Computed values

According to r2SCAN meta-GGA, the tetragonal TiZr₃O₈ (112) surface (space group I4̄2m) (O-terminated, with O and 2 O beneath, from the bulk band edges) has an E_vac − E_VBM of 7.23 eV.
At the r2SCAN+rVV10 level, the orthorhombic ZnCaSrAs₂ (010) surface (space group Cmc2₁) (Sr-terminated, with As beneath, from the bulk band edges) shows an E_vac − E_VBM of 2.81 eV.
At the HSE06 hybrid DFT level, the monoclinic CaSr₅O₆ (131) surface (space group C2/m) (CaSr5O6-terminated, with CaSr5O6 beneath, from the bulk band edges) shows an E_vac − E_VBM of 4.63 eV.
At the HSE06 hybrid DFT level, the cubic Cu₃Tb₃Sb₄ (100) surface (space group I4̄3d) (terminated by a half-occupied layer of Tb₂Cu₂, with 2 Sb beneath, from the bulk band edges) (remark: 4f levels left out) shows an E_vac − E_VBM of 4.08 eV.